DFT results

## hydroxylated β-Ga2O3(010) surface (5.8 terminal OH nm⁻², 5.8 bridging OH nm⁻²) after substitution of F for 5.8 OH nm⁻², reaction OH(surface) + HF(g) → F(surface) + H2O(g), 1.37 nm² cell
rev-vdW-DF2//r²SCAN+rVV10 results
remark: not checked against measurements
integral reaction energy at this coverage, averaged from zero coverage: -0.26 eV
coverage-averaged reaction energy, 2.9 nm⁻² → this coverage: -0.15 eV